{"formula": "LiGaSi2O6", "sg": "Cc", "xc": "r2SCAN", "remark": "without LO-TO splitting", "highest Γ-point phonon frequency [1/cm]": 1159}
{"formula": "RbPdCrF6", "sg": "F-43m", "xc": "PBE+U", "remark": "without LO-TO splitting", "highest Γ-point phonon frequency [1/cm]": 514}
{"formula": "Si3O5F2", "sg": "Ama2", "xc": "r2SCAN", "remark": "without LO-TO splitting", "highest Γ-point phonon frequency [1/cm]": 1226}
{"formula": "In3GaBr4", "sg": "Pmm2", "xc": "r2SCAN+rVV10", "remark": "without LO-TO splitting", "highest Γ-point phonon frequency [1/cm]": 149}